Simulation summary

1. Si(100)-(2×1) slab fully H-capped at the dimers, one H per dimer atom, etch step F2(g) → F (on a further Si and a further Si) + F (on the site's own Si), with the surface's Si-Si and Si-Ge parted (the first reaction of F2 near the Si-Ge back bond of (*Ge)2(*GeH)SiH; Ge in place of three of the site's Si neighbours), in-plane supercell area: 1.18 nm2: r2SCAN+rVV10 (remark: this method missed its lab check on barriers; another bond may react more easily; no saddle was found) activation barrier from the start of the path 0.00 eV
2. amorphous SiO2 with 4.1 OH groups per square nanometer, reaction O-H* + O-Hf(OH)3* → (O)2Hf(OH)2* + H2O (condensation; following O-H* + HfCl4 → O-HfCl3* + HCl and then O-HfCl3* + H2O → O-HfCl2(OH)* + HCl and then O-HfCl2(OH)* + H2O → O-HfCl(OH)2* + HCl and then O-HfCl(OH)2* + H2O → O-Hf(OH)3* + HCl; the grafted Hf is bonded to one O and one OH of the surface), 1.45 nm² simulation cell: rev-vdW-DF2//r2SCAN+rVV10 (remark: not checked against measurements; may be largely strain; one patch of a glass that a learned potential made) activation energy E_a 0.45 eV, E_a,rev (from adsorbed products) 0.43 eV, maximum uphill energy along the full pathway through desorption, from any state to any later one 0.45 eV